Computed values

superlattice of alternating rutile TiO2 and ZrO2 layers in the (101) orientation, P21/c symmetry, alternating blocks of 2 and 1 cation planes, mechanically free
functional: PBEsol
remark: not checked against measurements; the rutile cell can't hold a distortion that may lower it
lowest zone-center optical phonon frequency of the 36-atom cell without LO-TO splitting: 58 cm-1
highest Γ-point optical phonon frequency (36-atom cell, without LO-TO splitting): 787 cm-1

OH-terminated amorphous SiO2 (4.1 OH nm⁻²), reaction Hthd → thd* + H* (by O-H scission, opening one of the surface's Si-O bonds; Hthd = 2,2,6,6-tetramethyl-3,5-heptanedione (enol)), 1.45 nm² supercell
functional: optB88-vdW//r2SCAN+rVV10
remark: r2SCAN+rVV10 missed its lab check on barriers; one patch of a glass that a learned potential made; the slab has a lower form
reaction barrier from the adsorbed state: 1.41 eV
apparent barrier (transition state vs. separated reactants): -0.12 eV

3C-SiC (F-43m), Al on C's site, charge +1, 2 unpaired electrons, no free-carrier scattering
functional: r2SCAN + T-matrix and Boltzmann transport
remark: this method missed its lab check on dopants that give free carriers; the defect's scattering is probably a little low; leaves out scattering by the defect's spin or reorientation; may not be converged in the phonon mesh; rough, as its electronic state depends on the k-points
defect concentration nd that lowers κL by 10% at room temperature: 1.6e+18 per cm³
defect concentration nd that lowers κL by 50% at room temperature: 4e+19 per cm³

atomic B on the Si-terminated C54-TiSi2(111) surface, axes a < b < c, 1.5 B atoms/nm², most stable site
functional: rev-vdW-DF2
remark: this method missed its lab check on pure metals; the clean surface is partly reconstructed
adsorption energy of B relative to gas-phase BH3 − 3/2 H2 (negative = exothermic): -0.73 eV